DFT results

[DFT (PBE)] Bi6Sb2AsPO8Cl2 in #1: mixing energy relative to Bi3SbPO4Cl and Bi3SbAsO4Cl in the Cm structure = 0.747 meV per atom